At the DFT-PBE level, B6 Mn1 Ti2 (R-3m) shows a calculated VBM–CBM gap of 0.00 eV.
At the PBE+D4 level, the (100) face of Ag2 Cu1 Sb1 (Pmn2_1) (film 9.2 angstroms in thickness) (remark: doubtful: it includes the strain energy of another functional's geometry) shows a surface energy per unit area of 0.96 J m-2.
According to DFT (LDA), Ge1 Hf1 Si3 Ti1 (C2) has a V/N of 15.0 Å³ per atom.
At the HSE06@PBE level, the (010) face of Ga1 In1 S3 (Cc) (film 13.3 angstroms in thickness) shows an IP of 6.66 eV.
At the PBE+D3(BJ) level, Mo2 Se8 Ta1 W1 (P-6m2) shows a lattice parameter a of 3.315 angstrom and a c-axis length of 25.38 angstrom.
According to DFT-PBE, a sheet of In8Se4TeS3 (remark: doubtful: the cell and its end members may not have kept one structure) has a ΔE_mix vs. isostructural 2D In2SeS and 2D In2SeTe of -2.747 meV per atom.
At the DFT-PBE level, neutral V_O (site 3 of 6) in Mg1 O6 Zn5 (Cm) (vs. pure elements, 36 atoms/cell) shows a defect formation energy of 4.13 eV.
At the DFT-PBEsol level, lithium indium telluride (P4/mmm) shows a lattice parameter a of 4.225 angstrom and a c-axis length of 5.881 angstrom.
At the revPBE level, the (110) face of C2 N1 Ti2 V1 (I4mm) (film 4.2 angstroms in thickness) shows a density of states within about 0.2 eV of the Fermi energy of 0.470 states/eV per atom.
According to DFT-PBE, Ga substituting for Si in GeSiO4 (I-4) (1 in 5) has a calculated maximum gap around the Fermi energy of 4.164 eV and a calculated energy gap between occupied and unoccupied states of 0.000 eV.
At the DFT-HSE06 level, the (110) face of sodium hydride (Fm-3m) (film 11.9 angstroms in thickness) shows an IP of 4.81 eV.
At the LAK level, a neutral W vacancy (site 1 of 2) in W3MoS8 (Imm2) (24-atom cell, from the pure elements) (remark: doubtful: it includes the strain energy of another functional's geometry) shows a defect formation energy of 6.57 eV.